Calculated properties

At the transition-state theory with Eckart tunneling on ωB97M-V//ωB97X-D3(BJ) level, the gas-phase oxidative addition Pt(CH3)2(cod) + Cl2 → Pt(CH3)2(cod)Cl2 (cod: 1,5-cyclooctadiene) (remark: this method missed its lab check on rates; may be far slower at low pressure) shows a log₁₀ of the rate coefficient in cm³ molecule⁻¹ s⁻¹ at 100 °C in the high-pressure limit of -28.8, a log₁₀ of the rate coefficient in cm³ molecule⁻¹ s⁻¹ at 200 °C in the high-pressure limit of -25.6, a log₁₀ of the rate coefficient in cm³ molecule⁻¹ s⁻¹ at 300 °C in the high-pressure limit of -23.5 and a log₁₀ of the rate coefficient in cm³ molecule⁻¹ s⁻¹ at 400 °C in the high-pressure limit of -22.0. According to a mean-field microkinetic model on rev-vdW-DF2 (worse than guessing on published processes), three-step thermal ALD of Rh on Rh(111) using MeCpRh(CHD), then O₂, then CH₃OH (doses: 10 Pa for 2 s then 100 Pa for 10 s then 100 Pa for 10 s, with 5 s purges, chd: 1,3-cyclohexadiene) (remark: this model missed its lab check; the model has no sink for the precursor's carbon, so any that stays limits growth; self-limited growth, with solid C favoured; not yet steady) has a net Rh deposition per ALD cycle at 100 °C of 0.28 atoms/nm². According to ωB97X-D3(BJ), the gas-phase ligand exchange Hf(N(CH3)2)4 + Al(CH3)2Cl → Hf(N(CH3)2)3Cl + Al(N(CH3)2)(CH3)2 has a length of the first reactant's hafnium–nitrogen bond undergoing reaction of 2.05 Å, a Hf–N Mayer bond order in the first reactant (reacting bond) of 1.04, an atomic charge of Hf in the first reactant from Hirshfeld population analysis of 0.70 e, a d(Al–Cl) of the reacting bond in the second reactant of 2.11 Å, a Mayer bond order of the reacting Al-Cl bond in the second reactant of 1.14 and an aluminum partial charge in reactant 2 (Hirshfeld scheme) of 0.58 e. At the r²SCAN on HSE06 geometries level, the Nb(Si) defect in β-N₄Si₃ in P6₃/m, no. 176 (charge -1, spin 1, about Cs symmetry, nucleus: N with 2 Si at 1.66 to 1.67 Å and 1 Nb at 2.02 Å, 2.02 Å from the atom with the most spin, mean of 2 alike) (remark: in a test radical the isotropic part was over 25% off the all-electron value) shows an a_iso(¹⁴N) of -0.08 MHz and a ¹⁴N anisotropic hyperfine constant b (A∥ = a + 2b) of 1.23 MHz. According to PBEsol, the band of the bend of SH bonded to Mo (one mode per cell) at the reacting site after the step O-MoOCl3* + H2S → O-MoOCl2(SH)* + HCl (earlier: MoOCl4 binds at O-H and loses Cl as HCl) on α-cristobalite SiO₂(101) slab bearing 4.9 single silanols (≡Si-OH) per square nanometer of surface (1.6 nm² cell) (remark: not checked against measurements; the product may have lower forms; less sure, as it couples to atoms that were held) has an out-of-plane IR intensity per cell of 2.6 km/mol. At the HSE06 on r²SCAN geometries level, an In atom (bonded to 5 O at 2.04 to 2.52 Å) in amorphous InGaZnO₄ quenched at 3 K/ps (defect-free, quenched sample 6) (remark: such values missed their lab check, which had only other elements; a learned potential made the glass) shows a C_Q (e²qQ/h) of ¹¹⁵In of -277 MHz. According to HSE06-D3(BJ)//r²SCAN+rVV10, the reaction MgCl2(THF)2* + 2 H* (on O) → Mg vacancy holding 2 H + MgCl2(THF)2(g) at a top Mg atom (originally bonded to 5 O) on unpassivated MgO(100) surface (1.41 nm² cell) (remark: not checked against measurements; a state may be metastable) has an E_des of the etch product of 2.90 eV. According to ωB97M-V//ωB97X-D3(BJ), the reactant complex of the gas-phase protolysis YCp3 + HCOOH → Y(HCOO)Cp2 + CpH (singlet) (remark: not checked against measurements) has a H(298 K) − ΣH(free reactants, 298 K) of -62.3 kJ/mol. At the PBEsol level, S_Cu at the fcc Cu Σ9 (221)[11̄0] symmetric tilt grain boundary (one S atom per 0.39 nm² of boundary, pulled along its normal at 0 K with the lateral lattice held, 80-site bicrystal 5.1 Å across at its narrowest with boundaries 12 Å apart) (remark: not checked against measurements; usually a few % past an instability) shows a theoretical tensile strength from the maximum of the normal stress–strain curve of 13.4 GPa. At the r²SCAN on HSE06 geometries level, the (Sn(In)–Zn(In)) defect complex in bixbyite In₂O₃ in Ia3̄, no. 206 (charge +1, spin 1/2, on the In site with 6 O at a mean 2.19 Å and the In site with 6 O at a mean 2.19 Å, about C1 symmetry, nucleus: O with 3 In at 2.17 to 2.27 Å, with the most spin) (remark: a lower, rearranged state exists) shows a ¹⁷O quadrupolar coupling constant C_Q of -10.5 MHz and a net unpaired spin inside the atomic Voronoi polyhedron of 0.698 electrons. At the r²SCAN on HSE06 geometries level, the Li(Al) defect in wurtzite AlN (charge -1, spin 1/2, about C3v symmetry, nucleus: N with 3 Al at 1.82 to 1.85 Å and 1 Li at 1.95 Å, 3.34 Å from the atom with the most spin, mean of 3 alike) (remark: the sign means little, as η is near 1) shows a ¹⁴N NQCC of -0.53 MHz. According to r²SCAN on HSE06 geometries, the (F(O)–Zn(Ga)) defect complex in monoclinic Ga₂O₃ (charge +1, spin 1/2, on the Ga site with 4 O at a mean 1.84 Å and the O site with 3 Ga at a mean 1.91 Å, about C1 symmetry, nucleus: Ga with 6 O at 1.92 to 2.07 Å, 2.03 Å from the atom with the most spin) (remark: the sign means little, as η is near 1) has an e²qQ/h for ⁶⁹Ga of 10.1 MHz. At the ωB97M-V/SMD//B3LYP-D4 level, Ge-O bond scission by aqueous OH⁻ in GeF₃-OSi(OH)₃ (a model cluster for Ge silicate) (3 further explicit waters, etchant at 1 mol/L, an alternative to the lowest path found, associative path) (remark: this method missed its lab check; rough, as a constrained structure stands in for a saddle) shows an effective activation Gibbs energy at 25 °C (maximum rise above the lowest preceding minimum, reactants included) of 39.6 kJ/mol. At the r²SCAN on r²SCAN+rVV10 geometries level, a free-standing (111) film of 6 cation layers cut from polar orthorhombic (Pca21) ZrO2 (polar axis c, 1×2 cell, with 2 × (OH⁻ added on the positive face and H⁺ added on the negative face), doped with 2 Y for Zr and 1 O vacancy per 92 Å² cell, dopants in the outermost cation layer at the polarization's positive face) (remark: not checked against measurements; sensitive to the arrangement of H) shows a change in the vacuum level difference across the slab relative to the undoped slab (positively polarised face minus negatively polarised face) of 0.02 eV. At the PBEsol on HSE06 geometries level, the Bi(Sn) defect in rutile O₂Sn in P4₂/mnm, no. 136 (charge 0, spin 1/2, about D2h symmetry, nucleus: O with 2 Sn at 2.05 Å and 1 Bi at 2.18 Å, 2.18 Å from the atom with the most spin, mean of 4 alike) shows an isotropic ¹⁷O HFCC of -59.2 MHz, a uniaxial hyperfine constant b of the oxygen-17 nucleus (A∥ = a + 2b) of -15.0 MHz, a ¹⁷O quadrupolar coupling constant C_Q of 6.68 MHz and a net unpaired spin inside the atomic Voronoi polyhedron of 0.097 electrons. According to detailed balance with unit sticking on optB88-vdW//rev-vdW-DF2, AlH(CH₃)Cl on the (001) face of Al/Cu-terminated η2-CuAl in the b < c < a setting (remark: the same calculation in rev-vdW-DF2 missed its lab check on binding energies) has a log10(k_des/s⁻¹) at 200 °C of -3.9, a log10(k_des/s⁻¹) at 300 °C of -0.2 and a log10(k_des/s⁻¹) at 400 °C of 2.4. According to DD-r²SCAN, the Hg(Al) defect in α-Al₂O₃ in R3̄c, no. 167 (net spin 1 μB at charge +2 and 2 μB at charge +1) has a ΔQ in the one-dimensional configuration coordinate diagram (+2/+1) of 1.71 amu^½ Å and a max. atomic displacement, +2/+1 of 0.11 Å. According to RPBE//rev-vdW-DF2, the dissociation of adsorbed SiH₂I₂ into adsorbed SiHI₂ and H on Br-covered, Si-terminated tetragonal MoSi₂(112) (6.5 Br nm⁻²) (1.24 nm² cell) (remark: not checked against measurements; the surface itself rearranges; the layer rearranges into a higher form than its reference, and a lower one may exist; the layer has a lower arrangement that the search missed) has a ΔE_rxn (species adsorbed separately) of 1.07 eV. At the r²SCAN+rVV10 on r²SCAN geometries level, an extra Ti atom in fluorosilicate glass (SiOF) with 7% F (Fermi level at mid-gap) (remark: not checked against measurements; the glass is a bond-switching model) shows an energetically favored charge state of 1 e. At the r²SCAN ΔSCF level, an N atom (bonded to 6 Ti at 2.08 to 2.23 Å; 3.0 Å from the defect's centre; 2.1 Å into the electrode from the electrode's other outer plane) at O on N's site (4.2 Å into the electrode from the electrode's outer plane) in a stack of m-HfO₂(010) with TiN(001) top and bottom electrodes (remark: atoms' shifts narrowly missed their lab check; one small model of the interface; the stack has a lower, rebuilt form) shows a N 1s BE shift vs. the same atom without the defect of 0.10 eV. At the HSE06 level, hydrogen interstitial near the interface between orthorhombic Hf₀.₅Zr₀.₅O₂(100) and amorphous SiO₂ (1.8 Å into the amorphous SiO2 from interface 1, bonded to 1 O at charge +1, bonded to 1 Si at charge -1) (remark: one site in one model; the H stays a proton, with its electrons on the stack's own atoms) shows an integrated spin density in charge state 0 of 1 Bohr magnetons, a distance from the H atom to its nearest bonded neighbor, O, in the 0 charge state of 0.971 Å, an IAO partial charge on H (charge state 0) of 0.41 e and a largest Hirshfeld atomic magnetic moment, on Hf, in charge state 0 of 0.42 Bohr magnetons. According to r²SCAN, a Ga atom (bonded to 4 O; 3.40 Å from the defect) at an O vacancy holding one H (charge -1; as H on metal; the missing O was bonded to 1 In, 1 Ga and 1 Zn; nearest metals Zn at 1.7 Å, Ga at 1.9 Å, In at 2.6 Å, Ga at 3.0 Å and Ga at 3.4 Å) in amorphous 1:2:1 indium-gallium-zinc oxide (remark: not checked against measurements; a learned potential made the glass; it may ionize in a larger cell; metals trap two of the electrons, and in HSE06 such forms are almost never as stable as charge +1; without the cell's charged background, about 0.2 eV higher per unit of positive charge; with the core hole its sign may differ) has a Ga 1s binding energy shift in the initial-state approximation, relative to the Ga mean in the pristine film of -0.19 eV and a change in the atom's initial-state Ga 1s binding energy on introducing the defect of -0.19 eV. At the r²SCAN+rVV10 level, B1-phase AlN with Be occupying 25% and Si occupying 25% of cation sites (stress-free, one quasi-random Al24Be12Si12N48 cell) (remark: not checked against measurements) shows a unit-cell edge length a of 3.962 Å. According to r²SCAN+rVV10 on r²SCAN geometries, interstitial Sb in amorphous SiBCN containing 8% H (charge +1, Fermi level at mid-gap, mean over cells' lowest sites) (remark: not checked against measurements; the glass is a bond-switching model; the guest binds to a flaw of the glass in some cells; the glass settled further in some cells; charge or spin leaves the guest in some cells) has a dissolution energy relative to bulk Sb of 1.55 eV and a formation energy with μ_Sb set to the energy of an isolated Sb atom of -1.24 eV.